We ran r2SCAN+U on Li2NiCoO4 (space group P2/c) and found that its formation energy is -1.60 eV/atom. We ran r²SCAN on ScVNi2P2 (space group P2_1/m) and found that its formation energy is -1.02 eV/atom. When WTeO5 (space group P4) is calculated with r²SCAN, the volume is 14.7 Å³/atom. We ran r2SCAN+rVV10 on Cs2NaSbSe4 (space group I-42m) (remark: without LO-TO splitting) and found that its highest zone-center phonon frequency is 250 cm-1.